First-principles data

According to rev-vdW-DF2//r2SCAN+rVV10, the reaction GeH3* + H* → GeH2* + H2(g) (elimination from an adsorbed fragment; the group's H leaves with the other site's H) at neighbouring atoms of two dimers in one row (Ge-GeH3 and Ge-H) on otherwise H-terminated Si(001)-(2×1) (cell cross-section 2.36 nm² parallel to the surface) (remark: not checked against measurements) has a reaction energy (to the separated products) of 0.71 eV, a reaction energy (to the adsorbed products, before desorption) of 0.68 eV and a desorption energy of the gaseous product of 0.03 eV. At the optB88-vdW//rev-vdW-DF2 level, the reaction Sc(CH3)Cp2* → ScCp2* + CH3* on Al/Sc-terminated Al3Sc(111) (remark: this method puts whole depositions too far uphill) shows a reaction energy (each species adsorbed separately) of -0.18 eV.